DFT results

Compound; Symmetry; System; Functional; Average Ag 3d5/2 binding energy in the initial-state approximation [eV]; Range of initial-state Ag 3d5/2 binding energies across sites [eV]
Ag2 B1 Ga1 O4; I-4; element: Ag; r2SCAN, initial state alone; 365.41; 0.55